At the r²SCAN level, MgScAlHfO6 (R3, No. 146) shows an elastic Debye temperature θD of 619.1 K.
According to DFT-LDA, Ta2AuAl (I4/mmm) has a ΔHf of -0.28 eV/atom.
At the HISS level, PdNi7Ge4 (P-3m1, No. 164) shows a DOS near EF (about ±0.4 eV) of 0.339 states/eV per atom.
According to HSE06+D3, C6H6S4 (P2_1, No. 4) has a volume of 13.6 A^3/atom.
At the evGW0@r2SCAN level, C5FeO5 (C2/c, No. 15) (ε_biax = +2% in the (001) plane) shows a calculated band-gap energy of 6.84 eV.
According to PET-MAD-S 1.6 (machine-learned potential), La2Cu6Ga (P-3m1, No. 164) has a shear modulus (VRH average) of 16.81 GPa, a polycrystalline Young's modulus (Hill) of 46.98 GPa, a single-crystal elastic constant C11 of 86.58 GPa, a single-crystal elastic constant C12 of 65.13 GPa, a single-crystal elastic constant C13 of 67.74 GPa and a single-crystal elastic constant C33 of 122.8 GPa.
According to HSE, Ba4YBiO8 (Cmmm, No. 65) (with the lattice vectors of Ba4YSbO8) has a mean NN distance of 2.233 Å and an average Bi-site bond length (6 nearest neighbors) of 2.067 Å.
At the r²SCAN level, Pd3Co2In2 (C2/m, No. 12) (+3% biaxial strain parallel to (100), zero out-of-plane strain) shows a DOS near EF (about ±0.2 eV) of 0.495 states/eV per atom, a degree of spin polarisation around EF of -34.59 % and a maximum local spin moment of 1.958 μ_B.